Simulation summary

When a freestanding (211)-oriented antipolar Pbca Hf0.5Zr0.5O2 thin film with a thickness of 5 cation layers (indexed on a 10.0 × 5.2 × 5.1 Å cell, Hf and Zr in alternate planes, in-plane lattice relaxed, with areas as cut, bare) is calculated with one-shot HSE06 on r²SCAN+rVV10 orbitals and geometries (remark: not checked against measurements; the k-mesh can miss a band edge), the bulk-referenced EA on the higher-vacuum-level side of the slab is 2.58 eV and the bulk-based EA of the surface with the lower E_vac is 2.52 eV.
We ran rev-vdW-DF2 on the band of the O-H stretch of hydrogen-bonded OH bonded to two Zn (one mode per cell) at the reacting site after the step O-H* + O-WF5* → (O)2WF4* + HF (earlier: WF6 binds at O-H and loses F as HF) on amorphous InGaZnO4 surface carrying 6.9 × 10¹⁴ OH/cm² (1.2 nm² cell) (remark: not checked against measurements; one small patch, and a learned potential made the glass; the product may have lower forms) and found that its IR intensity per cell from the dynamic dipole normal to the surface is 140 km/mol.
When α-Ga2O3 (R-3c) with Zr on 6.25% of the Ga sites (2.6×10²¹ cm⁻³) (periodic array of neutral dopants, at the undoped r2SCAN lattice, no spin-orbit coupling) is calculated with LAK on r²SCAN geometries (remark: not checked against measurements; dopant states pin the Fermi level, so the carrier count is an estimate), the change in energy with doping of the lowest level arising from valence band edge splitting is -0.269 eV, the lowest-sublevel spectral weight of the split valence band edge E_v is 7 %, the doping shift ΔE_v of the second-lowest-energy component of the split VB edge is -0.114 eV and the weight of the second-lowest split VBM level in the spectral function is 84 %.
We ran DD-PBE0 on HSE06 geometries on Hf on La's site next to interstitial O in hexagonal La2O3 (space group P-3m1) (charge +2, spin 1/2, about C1 symmetry, nucleus: La with 7 O at 2.32 to 2.73 Å, 2.65 Å from the atom with the most spin) (remark: the isotropic part lacks core polarization) and found that its isotropic HFCC for lanthanum-139 is 10.3 MHz and its anisotropic ¹³⁹La hyperfine coupling constant b (A∥ = a + 2b) is 18.8 MHz.
We ran HISS + transition-state theory with a kT/h prefactor on a V_O defect in the vicinity of the interface between a-Al2O3 and the (001) surface of SnO (1.7 Å into the amorphous Al2O3 from interface 1, total charge +1, reaction: H in the O vacancy → the vacancy + H on a nearby anion) (remark: one path at one site in one model; not checked against measurements) and found that its log10 of the forward rate constant (s⁻¹) from the ZPE-corrected barrier at 125 °C is -17.6 and its log10 of the forward rate constant (s⁻¹) from the ZPE-corrected barrier at 400 °C is -4.9.
We ran PBE0-D3(BJ)/SMD//B3LYP-D4 on the aqueous cleavage of the Si-N bond of Si(NH2)3-NH2 (a cluster model of silicon nitride) by H3PO4 (6 further explicit waters, etchant at 1 mol/L, associative path) (remark: this method missed its lab check; the change with temperature is unreliable; ωB97M-V's Si-N barriers are far below those from measured etch rates) and found that its log10(k_Eyring/s⁻¹) per bond at 80 °C with 1 mol/L etchant is 6.2 and its log10(k_Eyring/s⁻¹) per bond at 160 °C with 1 mol/L etchant is 7.8.
When the band of the scissor of NH2 bonded to Si (2 modes per cell) at the reacting site after the step N-H* + HfCl4 → N-HfCl3* + HCl on Si(100)-(2×1), with one NH2 and one H on each dimer, and every NH2 on the same side of the row (1.2 nm² cell) is calculated with GGA-PBEsol (remark: not checked against measurements; the product may have lower forms; rough, from few k-points), the IR intensity per cell summed over both in-plane directions is 5.9 km/mol.
When one P atom captured by the Ti monovacancy in tetragonal titanium trialuminide (TiAl3) (space group I4/mmm, No. 139) (P next to 3 Ti and 9 Al, one Al atom moved from its own site to a site of Ti, including the vacancy's formation, P taken from PH3 with release of H2, removed Ti referred to the pure element) is calculated with RPBE on rescaled r²SCAN geometries (remark: not checked against measurements), the energy of solution ΔE_sol (ZPE not included) is 1.89 eV and the ΔE_sol (with r2SCAN ZPE correction) is 1.70 eV.
We ran rev-vdW-DF2 on the surface step SiI3OC(CH3)(CHC(CH3)(O))* → acac* + SiI3* on the Co/Si-terminated CoSi2(110) surface (acac: acetylacetonate) (remark: this method missed its lab check; a lower, chelated state may have been missed; a lower path, on which other bonds change too, may exist) and found that its activation energy from the adsorbed reactant is 0.54 eV.
When the reaction B2H6(g) → BH3* + BH3(g) (dissociative adsorption; one BH3 stays on the Ge atom) at the two atoms of one dimer (bare Ge and bare Sn) on otherwise H-covered Ge(001)-2×1 (2.56 nm² cell) is calculated with HSE06-D3(BJ)//r²SCAN+rVV10 (remark: not checked against measurements), the adsorption energy before reaction (negative if bound) is -0.43 eV, the reaction energy from separated reactants to separated products is 1.09 eV and the E(separated products, best site found) − E(separated reactants) is 0.91 eV.
When the O_i–H_i pair in c-indium oxide (net spin 1 μB at charge +2 and 0 μB at charge +1, in a metastable form at charge +2) is calculated with r²SCAN (remark: the pair isn't bound at some charges; one charge would lose its carrier to a band; such values missed their lab check), the energy of the effective phonon mode at charge +2, 1D configuration coordinate for the +2/+1 transition is 22 meV, the reorganization energy in charge state +1, from the optimized geometry of charge state +2 is 1.09 eV, the mean number of phonons emitted (Huang–Rhys factor) on relaxing in charge state +1 from the charge +2 geometry is 27, the energy of the effective phonon mode at charge +1, 1D configuration coordinate for the +2/+1 transition is 37 meV and the emission linewidth at 0 K for electron capture by the +2 charge state is 0.50 eV.
When F on O's site next to a vacancy of Ge in alpha-quartz GeO2 (space group P3121) (charge -3, atom: F with 1 Ge at 1.72 Å, part of the defect) is calculated with PBEsol ΔSCF on r²SCAN geometries (remark: such values missed their lab check, which had only other elements; an unsure alignment), the F 1s core-level binding energy shift relative to substitutional F on the O site in charge state +1 is -3.78 eV.
When HfO2:Ca (Pca2₁, 6.25% cation-site substitution, 3.12% of O sites vacant for charge balance) ((001) film at +2% biaxial strain, one quasi-random Hf30Ca2O62 cell, uniform polarization reversal through the tetragonal structure) is calculated with DFT-LDA (remark: not checked against measurements), the ferroelectric switching barrier is 51.8 meV per formula unit, the ΔE between final and initial polarization states, E_final − E_initial, with dopants kept on their original sites is 31.5 meV per formula unit and the switched charge density along c divided by two (P_s) is 42.3 μC cm⁻².
We ran r²SCAN on N on O's site with added H near the interface of amorphous Al2O3 on amorphous InGaZnO4 (2.7 Å into the amorphous Al2O3 from interface 1) (remark: one site in one model; the glass itself may hold the carrier; the passivant doesn't stay bonded at the defect; includes a wider rearrangement of the stack; an unsure charge correction; its depth differs with its charge; the same calculation in HSE06 missed its lab check) and found that its E(+6/+5) − E_V, with E_V of amorphous InGaZnO4 is 0.28 eV and its E(+5/0) − E_V, with E_V of amorphous InGaZnO4 is 0.94 eV.
When the reaction Ru(CH2CHCHCH2)(PhEt)* → Ru(cyclo[C(CHCH3)CHCHCHCHCH])(CH2CHCHCH2)* + H* on Ru(0001) precovered with 0.6 PhEt per nm² (1.59 nm² cell, PhEt: ethylbenzene) is calculated with r²SCAN+rVV10//rev-vdW-DF2 (remark: the same calculation in rev-vdW-DF2 missed its lab check on clean surfaces' barriers; a bond is so stretched that an adsorbate may be little more than its pieces; the barrier may be far too high, as the path may not begin at the reactant's lowest pose), the activation energy from the adsorbed reactant is 0.48 eV.
When the gas-phase dissociative ionization e⁻ + ZrPh(OMe)3 → ZrPh(OMe)2 + OCH3⁺ (rearranged) + 2 e⁻ is calculated with PBE0-D3(BJ)//ωB97X-D3(BJ) (remark: not checked against measurements), the reaction threshold energy from thermochemistry at 0 K is 12.23 eV.
We ran LAK on r²SCAN geometries on an O atom (bonded to 1 In and 3 Zn at 1.92 to 2.27 Å) in amorphous indium gallium zinc oxide with an atomic ratio of In:Ga:Zn = 1:1:4 (defect-free, quenched sample 5) (remark: such values missed their lab check; a learned potential made the glass) and found that its ¹⁷O QCC (C_Q) is -2.48 MHz.
We ran r²SCAN on HSE06 geometries on Tc on Ga's site in beta-Ga2O3 (space group C2/m) (charge +3, spin 1/2, on the Ga site with 4 O at a mean 1.84 Å, about Cs symmetry, nucleus: Ga with 6 O at 1.91 to 2.20 Å, 3.49 Å from the atom with the most spin, mean of 2 alike) and found that its ⁶⁹Ga quadrupolar coupling constant C_Q is 21.4 MHz and its N↑ − N↓ in the atom's Voronoi cell is 0.000 electrons.
When an O atom (bonded to 2 In and 1 Ga; 3.14 Å from the defect) at an O vacancy (charge 0; the missing O was bonded to 1 In, 1 Ga and 1 Zn; nearest metals Ga at 1.7 Å, Zn at 1.9 Å, In at 2.4 Å, Zn at 3.0 Å and Zn at 3.5 Å) in amorphous indium gallium zinc oxide with an atomic ratio of In:Ga:Zn = 4:2:3 is calculated with r²SCAN (remark: not checked against measurements; a learned potential made the glass; with the core hole its sign may differ), the initial-state oxygen 1s core-electron binding energy minus its mean value in the film without defects is 0.25 eV and the initial-state contribution to the O 1s binding energy shift, referenced to the same atom with no defect present is 0.07 eV.
When the reaction O-SiHMe2* + NH3 → O-SiMe2(NH2)* + H2 (co-reactant's ligand exchange; following O-H* + SiH2Me2 → O-SiHMe2* + H2; the grafted Si is bonded to one O of the surface) on α-cristobalite SiO2(101) with 4.9 single silanols per nm² (1.63 nm² cell) is calculated with transition-state theory on rev-vdW-DF2//r²SCAN+rVV10 (remark: r2SCAN+rVV10 missed its lab check on barriers), the base-10 log of the elementary-step rate constant, in s⁻¹, from the adsorbed initial state at 300 °C is -0.8 and the base-10 log of the elementary-step rate constant, in s⁻¹, from the adsorbed initial state at 400 °C is 0.9.
We ran HSE06 + transition-state theory with a kT/h prefactor on a Si•(Si₂Ge) dangling bond near the SiO2/Si0.75Ge0.25(110) interface with the Si0.75Ge0.25 held to the Si in-plane lattice (0.8 Å into the Si0.75Ge0.25 from interface 2, total charge +1, reaction: Si-H + H in a bond of the channel → bare Si + H2) (remark: one path at one site in one model; an end point may not be fully relaxed; more than one step, with one saddle converged; the reactants have a lower arrangement; this method missed its lab check) and found that its log10 of the forward rate constant (s⁻¹) from the ZPE-corrected barrier at 125 °C is 5.6 and its log10 of the forward rate constant (s⁻¹) from the ZPE-corrected barrier at 400 °C is 8.8.
We ran r²SCAN+rVV10//rev-vdW-DF2 on atomic Nb adsorbed on Si-terminated NbSi2(10-12) precovered with 15.6 Si per nm² (1.53 nm² cell) (remark: the same calculation in rev-vdW-DF2 missed its lab check on clean surfaces; the surface itself rearranges; the layer rearranges into a lower form than its reference; an adsorbed state may be short-lived; the layer has a lower arrangement that the search missed; the layer is metastable) and found that its formation energy relative to the Nb bulk phase is -1.28 eV and its adsorption energy relative to that on the clean surface (positive = destabilized) is -1.23 eV.
When an In atom (bonded to 6 O; 3.95 Å from the defect) at an O vacancy holding one H (charge -1; as H on metal; the missing O was bonded to 3 In and 1 Ga; nearest metals In at 2.2 Å, In at 2.6 Å, Ga at 2.7 Å, In at 2.8 Å and In at 3.3 Å) in amorphous In-Ga-Zn oxide (In:Ga:Zn = 5:1:6) is calculated with LAK on r²SCAN geometries (remark: such values missed their lab check, which had only other elements; a learned potential made the glass; it may ionize in a larger cell; metals trap two of the electrons, and in HSE06 such forms are almost never as stable as charge +1), the ¹¹⁵In nuclear quadrupole coupling constant (C_Q) is -187 MHz.
When the gas-phase protolysis SiBrI3 + HI → SiI4 + HBr is calculated with transition-state theory with Eckart tunneling on ωB97M-V//ωB97X-D3(BJ) (remark: this method missed its lab check on rates), the common logarithm of the limiting high-pressure reaction probability per collision at 100 °C is -29.2, the common logarithm of the limiting high-pressure reaction probability per collision at 200 °C is -23.9, the common logarithm of the limiting high-pressure reaction probability per collision at 300 °C is -20.4 and the common logarithm of the limiting high-pressure reaction probability per collision at 400 °C is -17.9.
We ran binary-encounter-Bethe (BEB) theory on G0W0 levels//ωB97X-D3(BJ) on gaseous RuF(CO) (name: carbonylfluororuthenium) (remark: not checked against measurements) and found that its electron-impact ionization rate constant (Maxwellian EEDF, T_e = 2 eV) is 2.6e-16 m³/s, its electron-impact ionization rate constant (Maxwellian EEDF, T_e = 3 eV) is 2e-15 m³/s, its electron-impact ionization rate constant (Maxwellian EEDF, T_e = 5 eV) is 1.3e-14 m³/s and its electron-impact ionization rate constant (Maxwellian EEDF, T_e = 10 eV) is 6.5e-14 m³/s.
We ran harmonic transition-state theory on RPBE//rev-vdW-DF2 on the step *Co(acac)3 → *Co(CH3C(O)CHC(CH2)O)(acac)2 + *H on the (0001) facet of cobalt (acac: acetylacetonate) (remark: close to its periodic image, so may depend on the cell's size; the barrier may be far too high, as the path may not begin at the reactant's lowest pose; it probably has a faster way to split) and found that its log10(k_rev/s⁻¹) at 300 °C, per site at unit coverages is 4.3 and its log10 of the reactive sticking coefficient at 300 °C is -31.9.
We ran rev-vdW-DF2 on the reaction Rh(cod)(Cp)* + H* → Rh(cod)* + CpH* on Rh(211) precovered with 11.2 H per nm² (1.78 nm² cell, cod: 1,5-cyclooctadiene) (remark: this method missed its lab check on clean surfaces' barriers; an adsorbate's ring lies on the surface, and has nearly left its metal; the barrier may be too high, as the path starts above the reactants' lowest state; the barrier may be too low, as DFT didn't follow the whole path; DFT didn't follow the whole path) and found that its E_a relative to separately adsorbed reactants is 1.44 eV.
We ran HSE06 on r²SCAN+rVV10 geometries on single-layer GaSe stacked on polar single-layer CuBiP2Se6 (√3×√3 on 1×1 cells, rotated by 30°, the polar layer strained to fit, the polar layer's dipole away from GaSe, which lies on its side without the Cu) (remark: not checked against measurements) and found that its calculated band gap is 2.16 eV.
We ran GGA-PBEsol on Pt migration by the interstitial mechanism in zinc-blende InP (space group F-43m) (path: the lowest for long-range travel, charge 0) (remark: the same calculation in r2SCAN missed its lab check) and found that its migration volume (positive if pressure raises the barrier) is -2.3 Å³, its biaxial strain sensitivity of the activation energy for migration, (001) plane, tension positive, signed minimum over orientations is 9 meV/%, its strain derivative of the migration barrier for biaxial strain in the (001) plane (tensile positive), maximum over orientations is 9 meV/%, its min. dE_m/dε over orientations (uniaxial stress ∥ [110], tensile ε > 0) is -21 meV/% and its maximum strain derivative of the migration barrier over orientations, uniaxial stress along [110] (tensile strain positive) is 30 meV/%.
When an O atom (bonded to 3 Al at 1.76 to 1.83 Å; 2.5 Å from the defect's centre; 3.3 Å into the amorphous Al2O3 from the electrode's outer plane) at an O vacancy (3.7 Å into the amorphous Al2O3 from the electrode's outer plane) in a stack of amorphous Al2O3 film with Mo(110) top and bottom electrodes and 6.2 × 10¹⁴ cm⁻² of extra oxygen is calculated with r²SCAN ΔSCF (remark: atoms' shifts narrowly missed their lab check; one small model of the interface; the stack has a lower, rebuilt form; the shift's zero is unsure by a few tenths of an eV), the O 1s BE shift (reference: mean peak position in defect-free amorphous Al2O3, 3–5.5 Å from the metal) is 0.16 eV.
We ran PBEsol on HSE06 geometries on the H_i–As_N pair in wurtzite gallium nitride (charge 0, spin 1/2, about Cs symmetry, nucleus: N with 4 Ga at 1.90 to 1.96 Å, 1.96 Å from the atom with the most spin, mean of 2 alike) (remark: this charge is never the stable one) and found that its a_iso(¹⁴N) is 28.7 MHz, its ¹⁴N anisotropic hyperfine constant b (A∥ = a + 2b) is 2.70 MHz and its N↑ − N↓ in the atom's Voronoi cell is 0.063 electrons.
We ran r²SCAN+rVV10 on the etch step *OH + *OH → *O + H2O(g) (H2O forming from OH and a neighbouring OH; once the site has reacted with 2 HF) on adsorbate-free wurtzite-type ZnO(10-10) (1.34 nm² cell) and found that its transition-state shift in the cell's outward dipole moment, referenced to the surface before the step is -0.14 e Å, its vacuum-referenced energy of the slab's highest occupied state after reaction and desorption of any volatile product is -5.97 eV, its E_LUMO − E_vac of the slab (after the step, any gaseous product desorbed) is -4.74 eV and its outward surface dipole change per cell from before to after the step, with any gas-phase product removed is 0.18 e Å.